Simulation summary

[DFT (LDA)] Ti3Te2 in I4/mmm: density of states within about 0.2 eV of the Fermi level = 0.833 states/eV per atom
[DFT-HSE06] tetragonal MoHf₂ in I4/mmm, no. 139: lowest optical phonon at the zone centre (negative if imaginary) = 76.74 cm⁻¹